WC run on cubic TaCo2 (Fd-3m), +1.5% biaxial strain in the (001) plane finished: net magnetic moment μ = 0.2 Bohr magnetons per atom
PBEsol+SOC run on Ba2CoAu (R3m) finished: net magnetic moment μ = 0.2 Bohr magnetons per atom
GGA-PBEsol run on LiNbO3-type TiMnO3, at 5 GPa finished: net magnetic moment μ = 0.0 Bohr magnetons per atom
DFT-LDA run on tetragonal Cs2MnF5 (P4/mmm) (remark: not the ground state) finished: net magnetic moment μ = 0.5 Bohr magnetons per atom
MS-B86bl run on tetragonal MnH2 (manganese dihydride) (I4/mmm), at 10 GPa (remark: not the ground state) finished: net magnetic moment μ = 0.0 Bohr magnetons per atom
GGA-PBEsol run on rhombohedral Mn2CrSiS6 (R3), on the lattice of Mn2CrGeS6 finished: net magnetic moment μ = 0.6 Bohr magnetons per atom
DFT-LDA run on tetragonal Sr2Ag2CoO2Se2 (I4/mmm) finished: net magnetic moment μ = 0.3 Bohr magnetons per atom
GGA-PBEsol run on monoclinic Ir4PtNi (Pm) finished: net magnetic moment μ = 0.1 Bohr magnetons per atom